Computed values

Calculations on Y2IrSi [Amm2, orthorhombic] with RPA on RPBE's orbitals, for r2SCAN's lowest face yield a surface formation energy calculated within the random-phase approximation (RPA) of 1.25 J/m^2. With r2SCAN, we obtain for the (111) surface of CoPdPt2 [P4/mmm] a work function Φ of 5.15 eV. With r2SCAN, we obtain for Tl3W2O8 [R-3m] a crystallographic density Dx of 8.06 g/cm3, an energy above the convex hull of competing phases of 95 meV atom⁻¹ and a cohesive energy (E_coh) of 5.18 eV per atom. With r2SCAN, against HSE06's band edges, we obtain for N on S's site in MgCdS2 [I-42d] a position of the defect's donor level below E_CBM of 2.51 eV, a N acceptor ionization energy of 0.98 eV and a deepest defect level measured from the nearest band edge of 0.98 eV. Calculations on VMnP [Pnma] with r2SCAN+rVV10 yield a B0 of 189 GPa. With r2SCAN, we obtain for YInSe3 [Cmc2_1, orthorhombic] an electronic contribution to the dielectric constant from r2SCAN of 6.27. Experiment gives ReBr3 (phase not stated) a density of 6.1 g/cm³ and a cohesive energy of 3.33 eV per atom (heats of formation). With r2SCAN+rVV10, we obtain for ReBr3 [P21/m] a crystallographic density Dx of 6.00 g/cm3, an energy above the convex hull of competing phases of -70 meV atom⁻¹ and a cohesive energy (E_coh) of 3.55 eV per atom. Calculations on Ni2BeB3 [Cmcm, orthorhombic] with r2SCAN yield a computed bandgap energy of 0.00 eV. Calculations on Sc7O6N3 [P-31m, trigonal] with r2SCAN yield a rigidity modulus of 102 GPa and a Young's modulus (Y) of 249 GPa. Calculations on Li6Ca2Rh6As7 [P-6, hexagonal] with r2SCAN+rVV10 yield a V/N of 15.7 A^3/atom. Calculations on InGaAl2O6 [C2/c, monoclinic] with HSE06 yield a computed Eg^dir of 3.56 eV, a bandgap calculated with spin–orbit coupling (SOC) of 3.56 eV, a crystallographic density Dx of 4.79 g/cm3 and an energy above the convex hull of competing phases of 98 meV atom⁻¹. Calculations on In2AsTe [P-3m1, trigonal] with the study of doping limits (r2SCAN+rVV10, against HSE06's band edges) yield a p-type Fermi level limit above Ev of 0.27 eV and an n-type doping limit below the CBM of -0.07 eV. Calculations on CsLiUSe3 [Cmcm, orthorhombic] with r2SCAN+rVV10 yield a computed bandgap energy of 0.80 eV. Calculations on vuorelainenite (MnV2O4) with r2SCAN yield an enthalpy of formation of -2.48 eV per atom. Calculations on KNaLi2Ge12P12 [Pm, monoclinic] with r2SCAN+rVV10 yield an enthalpy of formation of -0.18 eV per atom. With r2SCAN, we obtain for the (10-14) surface of Pt2CuSn4 [R-3m] a work function Φ of 4.42 eV.